DFT results

When an O atom (neighbours Ga at 1.82 Å (which has 4 O), Zn at 2.03 Å (3 O), In at 2.12 Å (5 O); 3.04 Å from the defect) at an O vacancy (charge +1; the missing O was bonded to 1 Ga and 2 Zn; nearest metals Ga at 1.5 Å, Zn at 1.8 Å, Zn at 2.1 Å, Zn at 3.4 Å and Ga at 3.6 Å) in low-density a-InGaZnO4 model with ρ = 5.24 g·cm⁻³ is calculated with r2SCAN (remark: a learned potential made the glass; this form is never the stable one in HSE06), the net s spin on the atom (in its PAW sphere) is 0.009 electrons and the net p spin on the atom (in its PAW sphere) is 0.057 electrons.